Hf5ZrRh4Cu2 [I4/mmm] was studied in vdW-DF-cx (remark: doubtful: it includes the strain energy of another functional's geometry), where its Hf₃Rh₂Cu–Zr₃Rh₂Cu mixing energy (P4/mmm endmembers as reference) equals 5.613 meV atom⁻¹.